Calculated properties

C16 Zr2Ni; r2SCAN; ratio of the density of states at the Fermi level to its mean on the emptier side: 0.929; mean density of states on the emptier side: 1.02 per eV per atom